Computed values

formula	symmetry	theory	width of the photon-energy range with hyperbolic dispersion [eV]	average imaginary part of the interband relative permittivity (800–2500 nm)
Sc1 Zr5	Amm2, #38	DFT-r2SCAN	0.00	46
Cu1 Pt1 Zn3	C2/c, #15	DFT-r2SCAN	0.00	39